Computed values

* HZO in P-1, no. 2, interstitial Si (Si_i), ordered alloy, elemental reference states for all atomic chemical potentials: HSE06 hybrid DFT (remark: a lower state may be missing; not checked against measurements) defect formation energy with EF halfway between the VBM and CBM 0.24 eV
* Si2CN4 in Aea2, Pb on Si's site, with the pure elements as reservoirs: rev-vdW-DF2 with HSE06 band edges (remark: not converged with the cell's size; not checked against measurements) defect formation energy with EF halfway between the VBM and CBM 5.10 eV, equilibrium charge state for a mid-gap Fermi level -2 e
* galena (lead sulfide), Si-on-S substitution (Si_S), chemical potentials referenced to the elemental phases: rev-vdW-DF2 with HSE06 band edges (remark: not checked against measurements) defect formation energy with EF halfway between the VBM and CBM 2.97 eV, equilibrium charge state for a mid-gap Fermi level -2 e
* cubic zinc selenide, Mo-on-Zn substitution (Mo_Zn), chemical potentials referenced to the elemental phases: HSE06 hybrid DFT (remark: a hybrid suits this metal reservoir poorly; not checked against measurements) defect formation energy with EF halfway between the VBM and CBM 3.01 eV, equilibrium charge state for a mid-gap Fermi level 1 e, E_form at the VBM (q = +2) 1.06 eV, E_form at the VBM (q = +1) 1.80 eV
* tetragonal Al2SbAs in P-4m2, no. 115, interstitial Li (Li_i), ordered alloy, elemental reference states for all atomic chemical potentials: rev-vdW-DF2 with HSE06 band edges (remark: a lower state may be missing; not checked against measurements) defect formation energy with EF halfway between the VBM and CBM -0.56 eV, equilibrium charge state for a mid-gap Fermi level 1 e
* bixbyite Dy$_{2}$O$_{3}$, nickel on the dysprosium site, site 8a, first shell 6 × O at 2.28 Å on average, μ$_{i}$ = μ$_{i}$(elemental): rev-vdW-DF2 with HSE06 band edges (remark: the guest's 4f shell is frozen; not checked against measurements) defect formation energy with EF halfway between the VBM and CBM 8.22 eV, equilibrium charge state for a mid-gap Fermi level -1 e
* Mg3CdTe4 in P-43m, interstitial H, an ordered alloy, with the pure elements as reservoirs: HSE06 hybrid DFT (remark: a lower state may be missing; not checked against measurements) defect formation energy with EF halfway between the VBM and CBM 1.32 eV, equilibrium charge state for a mid-gap Fermi level 1 e, E_form at the VBM (q = +1) -0.06 eV, E_form at the VBM (q = -1) 2.83 eV
* Ga3AlP4 in P-43m, Si on P's site, an ordered alloy, with the pure elements as reservoirs: rev-vdW-DF2 with HSE06 band edges (remark: not checked against measurements) defect formation energy with EF halfway between the VBM and CBM 1.54 eV, equilibrium charge state for a mid-gap Fermi level -1 e
* cubic InAl3As4 in P-43m, no. 215, interstitial Cr (Cr_i), ordered alloy, elemental reference states for all atomic chemical potentials: rev-vdW-DF2 with HSE06 band edges (remark: a lower state may be missing; not checked against measurements) defect formation energy with EF halfway between the VBM and CBM 2.14 eV, equilibrium charge state for a mid-gap Fermi level 1 e
* gallium antimonide-I, Sr-on-Ga substitution (Sr_Ga), chemical potentials referenced to the elemental phases: rev-vdW-DF2 with HSE06 band edges (remark: an unsure finite-size correction; not converged with the cell's size; not checked against measurements) defect formation energy with EF halfway between the VBM and CBM 0.43 eV, equilibrium charge state for a mid-gap Fermi level -1 e
* GaAl3P4 in P-43m, Ge on Ga's site, an ordered alloy, with the pure elements as reservoirs: rev-vdW-DF2 with HSE06 band edges (remark: not checked against measurements) defect formation energy with EF halfway between the VBM and CBM 0.90 eV, equilibrium charge state for a mid-gap Fermi level 1 e
* Al8SbAs7 in F-43m, O on Sb's site, an ordered alloy, with the pure elements as reservoirs: HSE06 hybrid DFT (remark: not checked against measurements) defect formation energy with EF halfway between the VBM and CBM -2.38 eV, equilibrium charge state for a mid-gap Fermi level 1 e, E_form at the VBM (q = +1) -3.21 eV, E_form at the VBM (q = 0) -2.08 eV, E_form at the VBM (q = -1) -0.82 eV
* Zn4SeS3 in P-43m, H on S's site, an ordered alloy, with the pure elements as reservoirs: r²SCAN with HSE06 band edges (remark: not checked against measurements) defect formation energy with EF halfway between the VBM and CBM 3.13 eV, equilibrium charge state for a mid-gap Fermi level 1 e
* zincblende aluminum antimonide, interstitial Pd (Pd_i), chemical potentials referenced to the elemental phases: rev-vdW-DF2 with HSE06 band edges (remark: a lower state may be missing; not checked against measurements) defect formation energy with EF halfway between the VBM and CBM 0.26 eV, equilibrium charge state for a mid-gap Fermi level 0.00 e
* B-niobium pentoxide, interstitial Ar (Ar_i), chemical potentials referenced to the elemental phases: r²SCAN with HSE06 band edges (remark: a lower state may be missing; not checked against measurements) defect formation energy with EF halfway between the VBM and CBM 4.77 eV, equilibrium charge state for a mid-gap Fermi level 0.00 e
* cubic InAl3P4 in P-43m, no. 215, Ni-on-In substitution (Ni_In), ordered alloy, elemental reference states for all atomic chemical potentials: r²SCAN with HSE06 band edges (remark: not checked against measurements) defect formation energy with EF halfway between the VBM and CBM 1.56 eV, equilibrium charge state for a mid-gap Fermi level -1 e